First-principles data

## Mo₃VTa₂ (#123), (101)-oriented surface, 9.0 Å thick layer
r2SCAN+SOC results
remark: doubtful: it includes the strain energy of another functional's geometry
γ_surf: 3.2 J m-2

## Nb₃TaZr₄N₈ (#38)
HSE06 results
near-Fermi-level density of states (DOS, window half-width ≈ 0.4 eV): 0.317 states/eV per atom

## AuCsC₂ (#123), (110)-oriented surface, 16.7 Å thick layer
TASK results
conduction band minimum below the vacuum level: 1.6 eV

## RhIr₂Mg₆, (0001)-oriented slab, ~8 Å thick, indexed on the ordered crystal's axes, outermost Mg replaced by In
BLYP results
theoretical energy band gap: 0.0 eV

## Y2CrMnO6 (P21/c), neutral Cr-on-Y antisite, 40-atom cell, from the pure elements
r2SCAN results
remark: not the ground state
defect formation energy: 5.4 eV

## Os₂USi₂ (#12), neutral point defect V_Si, 30-atom supercell
r2SCAN results
near-Fermi-level density of states (DOS, window half-width ≈ 0.4 eV): 0.702 states/eV per atom
spin polarisation near the Fermi level: 3.77 %
cell spin magnetic moment: 0.654 μ_B
maximum local spin moment: 2.185 μ_B

## MgS (P42/mnm), (100) surface, 10.2 Å film
revTPSS results
conduction band minimum below the vacuum level: 2.9 eV

## Ge5Si (P21), N substituting for Ge (site 2 of 5), 1 in 20
PBEsol results
ΔE_sub: 1.1 eV

## Pd₄Ru₄Sb₃As (#215)
PBEsol results
formation energy per atom: -0.1 eV/atom

## Sc₂Si₃ (#43), (100)-oriented surface, 4.5 Å thick layer
LDA results
remark: doubtful: it includes the strain energy of another functional's geometry
γ_surf: 1.4 J m-2

## hcp Y (P63/mmc), Ta substituting for Y, 1 in 36
r2SCAN+rVV10+SOC results
near-Fermi-level density of states (DOS, window half-width ≈ 0.4 eV): 1.551 states/eV per atom

## Sn₂RhLa (#63), (001)-oriented surface, 9.2 Å thick layer
r2SCAN results
WF: 4.1 eV

## InSc₃Y₂N₆ (#10), neutral point defect Sc_Y, 24-atom host supercell, chemical potentials taken from the elemental phases
mBEEF results
remark: doubtful: it includes the strain energy of another functional's geometry
defect formation energy: -0.4 eV

## TiV2N (P4/nmm), (100) surface, 4.5 Å film
PBEsol results
γ_surf: 2.9 J m-2

## Ni₄CoFe₅ (#83), (110)-oriented surface, 7.9 Å thick layer
HISS results
remark: doubtful: the cells may be in different spin or electronic states, so their differences needn't come from the stated change
net spin moment: 2.1 μ_B/atom

## SiGe (#5), (100)-oriented surface, H-capped slab of thickness 12.3 Å
r2SCAN results
conduction band minimum below the vacuum level: 3.5 eV

## Ti3Mo2, (0001) film, about 9 Å thick ({111} on the underlying cubic axes)
HSE06 results
WF: 3.6 eV

## chalcopyrite AlCuSe₂ (#122), point defect Br_Se, 1 out of 16
r2SCAN results
lattice parameter a: 5.639 Å
c: 11.08 Å
mean distance between the dopant and its 4 nearest neighbours: 3.155 Å
relative change in volume per atom: 1.836 %

## Ga₃In₂NiY₃ (#189), (101̄0)-oriented surface, 18.4 Å thick layer
BEEF-vdW results
remark: doubtful: it includes the strain energy of another functional's geometry
γ_surf: 0.9 J m-2

## VNb₄TaC₃ (#156)
r2SCAN results
lattice parameter a: 3.097 Å
c: 14.68 Å

## AcHO₂ (#4), (100)-oriented surface, 17.0 Å thick layer
HISS results
theoretical minimum direct energy gap: 5.196 eV

## IrO₂, (100)-oriented slab, about 9 Å thick, with sulfur in place of the outermost oxygen
LDA results
near-Fermi-level density of states (DOS, window half-width ≈ 0.2 eV): 0.501 states/eV per atom

## Rh₂MnS₄ (#141), point defect Pt_Rh, 1 out of 8
LDA results
remark: doubtful
cell spin magnetic moment: 0.175 μ_B
maximum local spin moment: 3.917 μ_B

## In6GaBi (P4/mmm), Si substituting for In (next to 4 Ga and 8 In), 1 in 24
PBEsol results
mean distance between the dopant and its 12 nearest neighbours: 3.202 Å
relative change in volume per atom: -1.343 %